Calculations on SiGeN2 (Pmn21) with DFT-LDA (remark: doubtful: it includes the strain energy of another functional's geometry) yield a ΔE_mix vs. Pnnm SiN and Pnnm GeN of -18.56 meV atom⁻¹.